{"formula": "MoBa2O5", "sg": "P4mm", "xc": "mTASK", "calculated excess of the least direct gap over the band gap in mTASK [eV]": 0.10}